DFT results

We ran rev-vdW-DF2 on O absorbed interstitially just beneath the RuAl(110) surface with Al/Ru termination (O adlayer at 10.5 at./nm² (8 at./cell), most weakly held atom buried at its energetically preferred site 2.15–4.3 Å down, rest of the layer still on the surface) and found that its vibrational frequency of O in the fixed host (lowest of three modes) is 241 cm⁻¹, its vibrational frequency of O in the fixed host (middle of three modes) is 384 cm⁻¹ and its vibrational frequency of O in the fixed host (highest of three modes) is 641 cm⁻¹. We ran r2SCAN+rVV10 on free-standing Al2O3(001) (θ parent phase, C2/m, thickness of 4 cation layers) (clean slab, indexed to a 11.8 × 2.9 × 5.6 Å bulk cell) (remark: not checked against measurements; it may have no barrier to the lower form; only metastable; the k-mesh can miss a band edge) and found that its electron affinity (from the bulk band edge, face with the higher vacuum level) is 4.33 eV and its electron affinity (from the bulk band edge, face with the lower vacuum level) is 1.95 eV. We ran B2GP-PLYP-D3(BJ)//ωB97X-D3(BJ) on the gas-phase dissociative electron attachment e⁻ + YCp2Br → YCp2⁻ + Br (remark: not checked against measurements) and found that its thermochemical threshold energy at 0 K is 4.68 eV. We ran transition-state theory on rev-vdW-DF2//r2SCAN+rVV10 on the reaction O-H* + SnMe4 → O-SnMe3* + CH4 (first ligand exchange) on α-cristobalite SiO2(101) surface with 4.9 single silanol groups/nm² (cell area 1.63 nm²) (remark: r2SCAN+rVV10 missed its lab check on barriers) and found that its log10 of the rate constant of crossing the barrier in s⁻¹ (from the adsorbed state, 100 °C) is -1.0, its log10 of the rate constant of crossing the barrier in s⁻¹ (from the adsorbed state, 200 °C) is 1.6, its log10 of the rate constant of crossing the barrier in s⁻¹ (from the adsorbed state, 300 °C) is 3.4 and its log10 of the rate constant of crossing the barrier in s⁻¹ (from the adsorbed state, 400 °C) is 4.6. We ran r2SCAN+rVV10//rev-vdW-DF2 on Ni(acac) adsorbed on Al-terminated NiAl(100) (acac: acetylacetonate) (remark: the same calculation in rev-vdW-DF2 missed its lab check) and found that its formation energy (against Ni(s), CH4(g), H2O(g) and H2(g)) is 2.53 eV. When the surface reaction CH3C(CH)NH2* → CH2C(CH)NH2* + H* over θ-CuAl2(101) (Al/Cu termination) is calculated with RPBE//rev-vdW-DF2, the activation barrier from the adsorbed reactant is 1.26 eV. When the (F_i + Ba_Hf) complex in m-HfO2 (charge state -1, at the O site coordinated by 3 Hf at 2.04–2.14 Å) is calculated with r2SCAN meta-GGA (remark: such values missed their lab check), the initial-state O 1s binding-energy shift from the perfect crystal (one atom 1.6 Å from the defect's centre) is 1.78 eV, the initial-state O 1s binding-energy shift from the perfect crystal (mean over 2 atoms 2.8 Å from the defect's centre, the lower in value of 2 sorts there) is -0.58 eV, the initial-state O 1s binding-energy shift from the perfect crystal (one atom 2.8 Å from the defect's centre, the higher in value of 2 sorts there) is 2.61 eV, the initial-state O 1s binding-energy shift from the perfect crystal (one atom 2.9 Å from the defect's centre) is -0.64 eV, the initial-state O 1s binding-energy shift from the perfect crystal (one atom 3.1 Å from the defect's centre) is -0.93 eV and the initial-state O 1s binding-energy shift from the perfect crystal (one atom 3.2 Å from the defect's centre) is -0.17 eV. We ran rev-vdW-DF2//r2SCAN+rVV10 on the reaction Sr* + F* + Ga(NMe2)3(g) → Sr(NMe2)* + GaF(NMe2)2(g) at a top Sr atom (originally bonded to 7 F) on SrF2 surface with (111) orientation (1.29 nm² supercell) (remark: not checked against measurements) and found that its reaction energy of the ligand's uptake is 1.52 eV. We ran r2SCAN+rVV10 on zinc blende AlN with Mg on 6.25% of the cation sites and W on 2.08% of the cation sites (stress-free, one quasi-random Al44Mg3WN48 cell) (remark: not checked against measurements) and found that its lattice constant a is 4.394 Å. We ran HSE06-D3(BJ)//r2SCAN+rVV10 with a ωB97M-V cluster correction on the etch step (*N)SiF3 + HF(g) + H2O(g) → *NH + H2O(g) + SiF4(g) (HF breaking the last Si-N back bond, with H2O as the proton's relay; once the site has reacted with 2 HF; the site also has a dative bond to *NH2) on β-Si3N4(10-10) with a mixed termination of 4.5 NH2 nm⁻² and 4.5 NH nm⁻² (cell area 1.32 nm²) (remark: not checked against measurements) and found that its co-adsorption energy of both molecules before reaction (negative if bound) is -1.46 eV, its reaction energy (from the separated reactants to the separated products) is -0.31 eV, its reaction energy (from the separated reactants to the adsorbed products, before desorption) is -1.86 eV and its desorption energy of both gaseous products is 1.55 eV. When the reaction Co(tmeda)Cl2* → Co(CH3N(CH2)CH2CH2N(CH3)CH3)Cl2* + H* on Si-terminated CoSi2(111) precovered with 5.4 CH3 per nm² (1.49 nm² cell, tmeda: tetramethylethylenediamine) is calculated with harmonic transition-state theory on rev-vdW-DF2 (remark: this method missed its lab check on clean surfaces' barriers; the surface itself rearranges; may be too fast, as any rise to the separated fragments isn't counted), the log10 of the forward rate constant in s⁻¹ (200 °C) is -1.2, the log10 of the forward rate constant in s⁻¹ (300 °C) is 1.2 and the log10 of the forward rate constant in s⁻¹ (400 °C) is 2.9. When interstitial O atom in the vicinity of the a-HfO2/a-InGaZn4O7 interface (distance to interface 2 = 1.0 Å, in a-InGaZn4O7, CN(O) = 2 at q = +2, CN(Hf) = 2 and CN(Zn) = 1 at q = -2) is calculated with HSE06 hybrid DFT (remark: one site in one model; one charge is only metastable; the glass itself may hold the carrier; the defect moves or rebonds away from this site; not converged with the cell's size; its depth differs with its charge; this method missed its lab check; includes rebonding), the mass-weighted displacement ΔQ between the charge states (0/-1) is 27.2 amu^½ Å. We ran HSE06 hybrid DFT on an adatom of K on free-standing monolayer 1T-HfSe2 (remark: a shallow level, mostly set by the cell's size; depends on the cell's size; such values missed their lab check) and found that its transition level above valence band (+1/0) is 1.14 eV, its transition level below conduction band (+1/0) is 0.22 eV and its transition level relative to the vacuum level (+1/0) is -5.00 eV. When the (Sc_Hf + F_O) complex in ordered Hf0.5Zr0.5O2 (Pc) (polar orthorhombic phase, Hf and Zr in alternate (001) planes, charge -1, spin 1/2, on the O site with 2 Hf and 1 Zr at a mean 2.11 Å, about C1 symmetry, nucleus: Zr with 6 O at 2.08 to 2.27 Å and 1 F at 2.34 Å, with the most spin) is calculated with PBEsol on HSE06 geometries, the net spin on the atom (in its Voronoi cell) is 0.338 electrons. When an O atom (bonded to 1 In and 2 Ga; 2.77 Å from the defect) at an O vacancy holding one H (charge -1; as H on metal; the missing O was bonded to 2 In and 2 Ga; nearest metals Ga at 2.3 Å, In at 2.3 Å, Ga at 2.5 Å, In at 2.7 Å and Ga at 2.8 Å) in amorphous InGaO_x (In/Ga = 1/1) is calculated with r2SCAN meta-GGA (remark: not checked against measurements; a learned potential made the glass; it may ionize in a larger cell; metals trap two of the electrons, and in HSE06 such forms are almost never as stable as charge +1; without the cell's charged background, about 0.2 eV higher per unit of positive charge; with the core hole its sign may differ), the initial-state O 1s binding-energy shift (relative to its element's mean in the defect-free film) is -0.22 eV and the initial-state O 1s binding-energy shift (relative to the same atom without the defect) is -0.30 eV. We ran r2SCAN meta-GGA on Mg at the Σ7 (321)[-111] symmetric tilt grain boundary in fcc Ir (substituting for Ir 2.0 Å from the boundary plane, one solute atom per 0.83 nm²) (remark: this method missed its lab check) and found that its segregation energy from a substitutional site in bulk Ir (negative if bound) is -0.17 eV. We ran GGA-PBEsol on (Be, Hf)-codoped w-GaN with Be on 4.17% and Hf on 4.17% of cation sites (relaxed lattice parameters and positions (zero stress), one Ga44Be2Hf2N48 SQS, no configurational averaging) (remark: not checked against measurements) and found that its longitudinal sound speed along c at open circuit is 7.64 km/s. When an O atom (bonded to 2 In and 1 Ga; 3.57 Å from the defect) at an O vacancy holding one H (charge +1; as H on metal; the missing O was bonded to 3 In; nearest metals In at 2.0 Å, In at 2.5 Å, In at 3.2 Å, In at 3.3 Å and Ga at 3.5 Å) in amorphous oxide with a metal composition of In:Ga:Zn = 3:2:1 is calculated with r2SCAN meta-GGA (remark: not checked against measurements; a learned potential made the glass; without the cell's charged background, about 0.2 eV higher per unit of positive charge; with the core hole its sign may differ), the initial-state O 1s binding-energy shift (relative to its element's mean in the defect-free film) is -0.12 eV and the initial-state O 1s binding-energy shift (relative to the same atom without the defect) is 0.05 eV. We ran PBE0-D3(BJ)/SMD//B3LYP-D4 on aqueous In-O scission with F⁻ as the etching species (InCl2(H2O)-OIn(OH)2(H2O) cluster for In2O3) (explicit solvation by 3 further H2O, 1 mol dm⁻³ etchant, mechanism in which the metal first coordinates the new ligand) (remark: this method missed its lab check; the metal has fewer neighbors than in many solids, so may react far more easily than its film; the metal may hold too few waters; ωB97M-V's barriers on metals are below measured ones; forms with a further bridge, which can be much lower, were left out) and found that its Gibbs energy barrier at 25 °C (largest rise from the reactants or any minimum reached first) is 36.9 kJ/mol and its log10 of the Eyring rate per bond in s⁻¹ (25 °C, 1 mol/L of etchant) is 6.3. We ran r2SCAN meta-GGA on a free-standing 0.72 nm thick (110) film of AlSc (Pm-3m) (3-layer slab at 300 K, current in the [001] direction, from site projections within atomic spheres) and found that its share of the ballistic conductance (layer 1 from the top, Al/Sc) is 33.8 % and its share of the ballistic conductance (layer 2 from the top, Al/Sc) is 32.4 %. We ran transition-state theory with Eckart tunneling on ωB97M-V//ωB97X-D3(BJ) on gas-phase silyl group transfer between WBr5 and SiH2Cl2 producing W(SiHCl2)Br4 and HBr (remark: not checked against measurements; strong spin-orbit coupling is left out) and found that its log10 of the reaction probability per collision (100 °C, high-pressure limit) is -20.9, its log10 of the reaction probability per collision (200 °C, high-pressure limit) is -17.7, its log10 of the reaction probability per collision (300 °C, high-pressure limit) is -15.6 and its log10 of the reaction probability per collision (400 °C, high-pressure limit) is -14.0. When an As-substituted Si dangling-bond site (two Si and one O back-bonds) near the HfSiO4/Si(001) interface (at a depth of 0.6 Å in Si, measured from interface 2 between its lower (001) face and HfSiO4) is calculated with HSE06 hybrid DFT (remark: one site in one model; not checked against measurements), the passivation reaction energy (negative if exothermic) exchanging atoms with grey As and Si (Fermi level at mid-gap of Si) is -0.09 eV. When the (Y_Zr + Y_Zr) complex in zircon (ZrSiO4) (lowest-energy structure taken separately for each charge) is calculated with HSE06 hybrid DFT (remark: the spin is unsure; not checked against measurements), the transition level above valence band (0/-1) is 0.51 eV, the pressure coefficient of the transition level's height above the valence band (0/-1) is -2 meV/GPa and the pressure coefficient of the transition level's depth below the conduction band (0/-1) is 30 meV/GPa. When H interstitial in 4:1:1 (In:Ga:Sn) amorphous In-Ga-Sn oxide (sample-averaged value) is calculated with r2SCAN meta-GGA (remark: a learned potential made the glass; not checked against measurements; the RPA puts such levels lower in energy), the transition level below conduction band (+1/-1, between each charge's most stable site, counting only the hydride at -1) is -1.45 eV.